First-principles data

1. bare amorphous HfO2, reaction Hf(OtBu)4 → Hf(OtBu)3* + OtBu* (Hf(OtBu)4 = tetrakis(tert-butoxo)hafnium), 1.19 nm² cell: rev-vdW-DF2//r2SCAN+rVV10 (remark: not checked against measurements; one patch of a glass that a learned potential made) ΔE_rxn (separated reactants → adsorbed products) -3.03 eV
2. amorphous SiO2 with 4.1 OH per nm², reaction O-[C10H23Si]* + MoO2Cl2 → O-MoOCl2(O[C10H23Si])* at a full inhibitor layer of (dimethylamino)dimethyl(octyl)silane (bound by SiMe2(nOct)(NMe2) + H* → SiC10H23* + C2H7N; 2.8 per nm²), 1.45 nm² cell: optB88-vdW//r2SCAN+rVV10 (remark: not checked against measurements; one patch of a glass that a learned potential made; the slab has a lower form) ΔE_rxn (separated reactants → adsorbed products) -0.28 eV
3. clean (100) surface of TiN, reaction MoO2Cl2 → MoO2Cl2* (between the inhibitors) at a full inhibitor layer of isopropanol (bound by iPrOH → C3H7O* + ½ H2; 5.0 per nm²), less one molecule per cell,, supercell area of 1.78 nm²: r2SCAN+rVV10 (remark: not checked against measurements) ΔE_rxn (separated reactants → adsorbed products) -4.01 eV
4. clean Ru(0001) surface, reaction RuO4 → RuO3* + O* at a full inhibitor layer of benzenethiol (bound by PhSH → C6H5S* + ½ H2; 1.9 per nm²), supercell area of 1.57 nm²: rev-vdW-DF2//r2SCAN+rVV10 (remark: not checked against measurements; its electronic state is in doubt; the inhibitors move aside, over an unknown barrier) ΔE_rxn (separated reactants → adsorbed products) -4.01 eV
5. clean W(110) surface, reaction MoOF4 → MoF4* + O* at a full inhibitor layer of butanethiol (bound by BuSH → C4H9S* + ½ H2; 6.1 per nm²), less one molecule per cell,, supercell area of 1.48 nm²: optB88-vdW//r2SCAN+rVV10 (remark: not checked against measurements; the reference layer relaxed to a lower form) ΔE_rxn (separated reactants → adsorbed products) -3.46 eV
6. bare Cu(111), reaction Ru(PhEt)(Et-chd) → C16H21Ru* + H* (by C-H scission; Ru(PhEt)(Et-chd) = (1-ethyl-1,4-cyclohexadiene)(ethylbenzene)ruthenium), 1.48 nm² cell: RPBE//r2SCAN+rVV10 (remark: not checked against measurements) ΔE_rxn (separated reactants → adsorbed products) 1.90 eV